At the r2SCAN with HSE06's shift level, amorphous 44La2O3-31Ta2O5-25Al2O3 (mol%) (remark: a learned potential made the glass) shows a calculated Tauc gap of 5.23 eV and a refractive index at 633 nm of 1.994.
At the r2SCAN with HSE06's shift level, amorphous 82HfO2-18TiO2 (mol%) (remark: a learned potential made the glass) shows a calculated Tauc gap of 4.53 eV and a refractive index at 633 nm of 2.139.
At the r2SCAN with HSE06's shift level, amorphous Al51B49 oxynitride with 32% N (remark: a learned potential made the glass) shows a calculated Tauc gap of 5.06 eV and a refractive index at 633 nm of 1.738.
At the r2SCAN with HSE06's shift level, amorphous Al0.38Hf0.36La0.26O1.222N0.305 (remark: a learned potential made the glass) shows a calculated Tauc gap of 4.17 eV and a refractive index at 633 nm of 2.062.